r2SCAN+rVV10 gives GeSb2SeTe3 [R3m] (remark: doubtful: it includes the strain energy of another functional's geometry) a formation enthalpy of -0.14 eV per atom.
PET-OMAD-S (machine-learned potential) gives a neutral Te vacancy (next to 3 Ta) in TiTaTe4 [P-3m1] (24-atom cell, from the pure elements) (remark: doubtful: it includes the strain energy of another functional's geometry) an E$_{form}$ of 2.58 eV.